First-principles data

1. near-interfacial H_i defect in an a-Al2O3/a-SiO2 stack, host a-SiO2, depth from interface 2: 0.3 Å, bonded neighbors: 1 O at q = +1, 1 Al at q = -1: TASK (remark: one site in one model; shallow levels aren't counted; its depth differs with its charge) stable charge state q at EF = EV (amorphous Al2O3) 1 e, equilibrium defect charge in the n-type limit, EF = EC of amorphous Al2O3 -1 e